DFT results

orthorhombic PbO | GLLB-SC | me* 0.37 mₑ